Computed values

When an H atom (of a hydroxyl; nearest O at 0.972 and 2.23 Å; its O has Zn at 1.99 Å (which has 4 O), Zn at 2.00 Å (4 O), In at 2.32 Å (4 O)) at interstitial H (charge -1; as a hydroxyl; nearest metals Zn at 2.3 Å, Zn at 2.5 Å, Zn at 2.6 Å, In at 2.7 Å and Ga at 3.3 Å) in amorphous InGaZnO4 is calculated with HSE06 on r²SCAN geometries (remark: such values missed their lab check, which had only other elements; a learned potential made the glass; it may ionize in a larger cell; metals trap two of the electrons, and in HSE06 such forms are almost never as stable as charge +1), the quadrupole coupling C_Q of ²H is 0.287 MHz and the field-gradient asymmetry η is 0.03.